[r²SCAN on r²SCAN+rVV10 geometries] a free-standing (011) film of 5 cation layers cut from polar orthorhombic (Pmn21) HfO2, indexed on a 3.4 × 5.1 × 3.8 Å cell, with 2 × (O replaced by NH) on each face per 43 Å² cell (remark: not checked against measurements): energy of the uncleaved crystal above the bulk monoclinic phase (space group P21/c) = 125.0 meV per cation